Calculated properties

* orthorhombic Hf0.5Zr0.5O2 thin film between (111)-oriented TiN electrodes, with 5.6 additional oxygen atoms per square nanometer, O atom (bonded to 2 Hf at 2.01 to 2.63 Å, 1 Zr at 2.13 Å and 1 La at 2.26 Å; bonded to the added La; 4.0 Å into the orthorhombic Hf0.5Zr0.5O2 from the electrode's outer plane that the polarization points away from) at La on Zr's site (2.9 Å into the orthorhombic Hf0.5Zr0.5O2 from the electrode's outer plane that the polarization points away from) in a stack: PBEsol ΔSCF on r2SCAN geometries (remark: atoms' shifts narrowly missed their lab check; one small model of the interface; the oxide has a head-to-head domain wall) defect-induced shift in the O 1s binding energy of the same atom -0.29 eV, O 1s initial-state shift referenced to the same atom without the defect -0.34 eV, ΔE_B^final(O 1s), screening term only, vs. the same atom without the defect 0.05 eV
* gaseous ReI5, name: rhenium pentaiodide: G0W0@ωB97X-D3(BJ)//ωB97X-D3(BJ) (remark: not checked against measurements) ionization energy of occupied level 7, counted from the highest, degenerate levels grouped 9.9 eV, ionization energy of occupied level 8, counted from the highest, degenerate levels grouped 11.1 eV, ionization energy of occupied level 9, counted from the highest, degenerate levels grouped 11.7 eV, ionization energy of occupied level 10, counted from the highest, degenerate levels grouped 12.0 eV, ionization energy of occupied level 11, counted from the highest, degenerate levels grouped 12.4 eV, ionization energy of occupied level 12, counted from the highest, degenerate levels grouped 12.5 eV
* substitutional Mn on Mo sites at the MoSi2(110)/TiN(111) interface (tetragonal MoSi2, N-terminated TiN), areal solute density 1/0.71 nm⁻², commensurate 4:9 surface cells, θ = 0.1°, ε(TiN) = 0.9%, 0.6%: r2SCAN (remark: not checked against measurements; an idealized interface, with no sites tried inside the TiN; a lower, rearranged form isn't counted; the host has moments that may be an artifact; the fracture surfaces are metastable) free-surface segregation energy from a substitutional site in bulk MoSi2 (negative if bound), solute on the MoSi2 fracture surface -2.41 eV
* pristine Al(111), ordered monolayer of the amine C10H6F17N (R-NH2 → RNH2*, R = 1H,1H,2H,2H-perfluorodecyl), 2.9 × 10¹⁴ molecules/cm², 1 per cell: r2SCAN+rVV10 on rev-vdW-DF2 geometries (remark: not checked against measurements; a thicker slab binds a little more weakly) SAM formation energy per molecule vs the unfunctionalized surface and gas-phase precursor (negative if exothermic) -1.54 eV
* amorphous Ga-Zn mixed oxide with a molar Ga-to-Zn ratio of 1:1, Ga atom (bonded to 4 O; 3.86 Å from the defect) at an O vacancy holding one H (charge +1; as H on metal; the missing O was bonded to 2 Ga and 2 Zn; nearest metals Ga at 1.8 Å, Ga at 2.1 Å, Zn at 2.4 Å, Zn at 2.4 Å and Zn at 3.5 Å): LAK on r2SCAN geometries (remark: such values missed their lab check; a learned potential made the glass) gallium-71 quadrupolar coupling C_Q -23.8 MHz
* interstitial H near the interface of HfO2/SiO2 on Si(110), 3.4 Å into the Si from interface 1, the upper (110) face of Si against SiO2, bonded to 2 Si at charge +1, bonded to 1 Si at charge -1: r2SCAN (remark: one site in one model; its depth differs with its charge; the same calculation in HSE06 missed its lab check) energy of the +1/-1 charge transition level above the valence-band maximum of silicon 0.63 eV
* magnesium at the coincidence interface joining Rh(111) to a graphene bilayer, solute coverage of one atom per 0.81 nm², surface unit cells matched 13:16, relative rotation 13.9°, -1.6% and -1.6% strain on graphene: rev-vdW-DF2 (remark: not checked against measurements; an idealized interface, with no sites tried inside the graphene) ΔE_seg for the most stable segregation site, bulk Rh substitutional reference (negative = attractive) -0.65 eV
* α-cristobalite SiO2(101) with 4.9 single silanols per nm², reaction O-AlEt2* + O3 → O-AlEt(CH2CH2-OOOH)* (oxidant's insertion; following O-H* + AlEt3 → O-AlEt2* + C2H6; the grafted Al is bonded to one O and one OH of the surface), 1.63 nm² cell: transition-state theory on r2SCAN+rVV10 (remark: not checked against measurements; a higher saddle may lie on the way; a lower path may exist; a spin crossing wasn't calculated; a structure isn't fully relaxed; an electron probably moves on adsorption; its electronic state is in doubt; one determinant describes ozone poorly; the surface has already gained unpaired spins) log10 of the surface reaction rate constant in s⁻¹, starting from the adsorbed state, at 100 °C -0.5, log10 of the surface reaction rate constant in s⁻¹, starting from the adsorbed state, at 200 °C 2.0, log10 of the surface reaction rate constant in s⁻¹, starting from the adsorbed state, at 300 °C 3.6, log10 of the surface reaction rate constant in s⁻¹, starting from the adsorbed state, at 400 °C 4.8
* rs-GaN with 12.5 cation% Li and 25 cation% Zr, fully relaxed Ga30Zr12Li6N48 supercell, one special quasi-random structure: HSE06 on r2SCAN+rVV10 geometries (remark: this method missed its lab check) calculated bandgap energy (counting any defect levels) 2.49 eV
* Mg3CdTe4 (P-43m), Bi on Te's site, an ordered alloy: HSE06 d_min(Bi–Cd), q = 0 2.82 Å, distance of the Bi atom from the lattice site, charge 0 0.18 Å
* cleavage of HCO* into CO* and H* on the Al/Cu-terminated (101) surface of θ-phase CuAl2: optB88-vdW//rev-vdW-DF2 (remark: the same calculation in rev-vdW-DF2 missed its lab check; the surface itself rearranges) energy barrier for the surface reaction from the adsorbed initial state 1.19 eV
* cubic yttrium oxide (Ia-3), antimony substituting for yttrium (Sb(Y)), Y site, CN = 6 (O), d_avg = 2.28 Å, M = 0 μB (q = 0), 1 μB (q = -1), metastable at q = 0: DD-r2SCAN + one-dimensional multiphonon theory with HSE06 coupling (remark: one charge is never the lowest (negative U); one vibration describes it poorly; such values missed their lab check badly, and real capture can be far faster) direct multiphonon electron capture cross-section at room temperature, charge state 0 1e-14 cm²